3C-SiC (F-43m)
functional: LDA
ΔE relative to R3m: 0.51 meV/atom